Simulation summary

Y4As2PS [P2/m]
functional: r²SCAN
plasma frequency: 3.98 eV
root-mean-square Fermi velocity: 8.31 ×10⁵ m/s
ρ·λ: 25.9 ×10⁻¹⁶ Ω m²
lowest free-carrier plasma energy: 3.96 eV
maximum plasma frequency: 4.01 eV
resistivity–mean free path product along the best axis: 25.6 ×10⁻¹⁶ Ω m²

Zr3PdPt2ZnGa2 [Amm2, #38]
functional: r²SCAN
plasma frequency: 3.28 eV
root-mean-square Fermi velocity: 4.88 ×10⁵ m/s
ρ·λ: 24.8 ×10⁻¹⁶ Ω m²
lowest free-carrier plasma energy: 1.01 eV
maximum plasma frequency: 5.38 eV
resistivity–mean free path product along the best axis: 9.89 ×10⁻¹⁶ Ω m²

Ca4CuAuN2 [Amm2]
functional: r²SCAN
plasma frequency: 1.44 eV
root-mean-square Fermi velocity: 4.19 ×10⁵ m/s
ρ·λ: 113 ×10⁻¹⁶ Ω m²
lowest free-carrier plasma energy: 0.14 eV
maximum plasma frequency: 1.79 eV
resistivity–mean free path product along the best axis: 68.0 ×10⁻¹⁶ Ω m²

ordered Ba0.4Ca0.6 [Cmce, #64]
functional: r²SCAN
plasma frequency: 1.27 eV
root-mean-square Fermi velocity: 2.19 ×10⁵ m/s
ρ·λ: 72.9 ×10⁻¹⁶ Ω m²
lowest free-carrier plasma energy: 0.98 eV
maximum plasma frequency: 1.43 eV
resistivity–mean free path product along the best axis: 59.5 ×10⁻¹⁶ Ω m²

SmCuSn [P63/mmc]
functional: r²SCAN
plasma frequency: 2.82 eV
root-mean-square Fermi velocity: 5.29 ×10⁵ m/s
ρ·λ: 35.1 ×10⁻¹⁶ Ω m²
lowest free-carrier plasma energy: 1.99 eV
maximum plasma frequency: 3.16 eV
resistivity–mean free path product along the best axis: 29.5 ×10⁻¹⁶ Ω m²

Y2NiRh3Ge4 [P-4m2]
functional: r²SCAN
plasma frequency: 3.73 eV
root-mean-square Fermi velocity: 4.60 ×10⁵ m/s
ρ·λ: 18.1 ×10⁻¹⁶ Ω m²
lowest free-carrier plasma energy: 3.24 eV
maximum plasma frequency: 4.56 eV
resistivity–mean free path product along the best axis: 13.7 ×10⁻¹⁶ Ω m²

La4AgAl [P21/m, #11]
functional: r²SCAN
plasma frequency: 2.34 eV
root-mean-square Fermi velocity: 2.39 ×10⁵ m/s
ρ·λ: 23.1 ×10⁻¹⁶ Ω m²
lowest free-carrier plasma energy: 2.10 eV
maximum plasma frequency: 2.53 eV
resistivity–mean free path product along the best axis: 19.8 ×10⁻¹⁶ Ω m²

Sr2CaPd [Pnma, #62]
functional: r²SCAN
plasma frequency: 2.28 eV
root-mean-square Fermi velocity: 3.47 ×10⁵ m/s
ρ·λ: 34.9 ×10⁻¹⁶ Ω m²
lowest free-carrier plasma energy: 1.81 eV
maximum plasma frequency: 2.57 eV
resistivity–mean free path product along the best axis: 28.8 ×10⁻¹⁶ Ω m²